[PBEsol on r2SCAN geometries] additional gallium atom in the amorphous Ta₅₀C₂₅N₂₅ matrix, inserted into the largest voids, then relaxed, average over sites (remark: the same calculation in r2SCAN missed its lab check; a learned potential made the glass; the glass settled further at some sites; single hops understate the barrier to diffusion): barrier of the easiest single hop = 2.36 eV, solution energy at the easiest hop's saddle (against bulk Ga) = 2.83 eV
[RPBE on r2SCAN geometries] additional zirconium atom in the amorphous Ru₇₂B₂₈ matrix, inserted into the largest voids, then relaxed, average over sites (remark: the same calculation in r2SCAN missed its lab check; a learned potential made the glass; some hops don't start from their lowest state; other atoms move most in some hops; single hops understate the barrier to diffusion): barrier of the easiest single hop = 1.91 eV